| crystal | space group | system | method | result |
|---|---|---|---|---|
| Li4Cu3Ge2C6 | No. 150 | spin-orbit: if heavy | r2SCAN meta-GGA | r2SCAN square-wire resistivity ρ (w = 8 nm, T = 300 K, any SOC correction included) 23.9 μΩ·cm |
| indium vanadate (InVO4) | No. 63 | temperature: 300 | Boltzmann equation in the hybrid HSE06 | average lattice thermal conductivity at 300 K from the Boltzmann transport equation (HSE06) 11.29 W m⁻¹ K⁻¹; HSE06 lattice thermal conductivity along the least conductive direction at 300 K 8.92 W m⁻¹ K⁻¹; HSE06 anisotropy ratio (max/min) of the lattice thermal conductivity at 300 K 1.6; mean phonon Γ/ω (HSE06, 300 K) 1.7 %; relative weight of the Wigner coherence term in κ_lat at 300 K (BTE with the HSE06 hybrid functional) 2.03 % |
| praseodymium orthotantalate (PrTaO4) | No. 15 | - | fully quasi-harmonic phonons in HSE06 (with r²SCAN's k-mesh correction) | directionally averaged coefficient of linear thermal expansion at 300 K from HSE06 within the full quasiharmonic approximation 10.5 10⁻⁶/K |
| niobium oxide diiodide (NbOI2) | No. 5 | - | r²SCAN+D4 | enthalpy of formation -1.48 eV per atom |